Crystal  Functional  Remark  Result
tetragonal BaTiO$_{3}$(100) covered by tetragonal ZrO$_{2}$(001)  r2SCAN+rVV10  -  ideal work of separation (W$_{sep}$) 1.45 J/m^2; d$_{min}$ (film–substrate) 1.92 angstrom; interfacial dipole 0.50 eV
PtAl(110) covered by Hf$_{5}$Ge$_{3}$(10$\bar{1}$0)  r2SCAN+rVV10  -  ideal work of separation (W$_{sep}$) 3.93 J/m^2; d$_{min}$ (film–substrate) 2.41 angstrom; work function of Hf$_{5}$Ge$_{3}$ minus that of PtAl -1.15 eV
LiAlSi(110) covered by SrBi$_{2}$O$_{4}$(100)  r2SCAN+rVV10  -  ideal work of separation (W$_{sep}$) 0.89 J/m^2; d$_{min}$ (film–substrate) 1.76 angstrom; interfacial dipole -1.66 eV
CsPbCl$_{3}$(110) covered by Nb$_{5}$Si$_{3}$(110)  r2SCAN+rVV10  this method failed a lab check: work of separation  ideal work of separation (W$_{sep}$) 1.34 J/m^2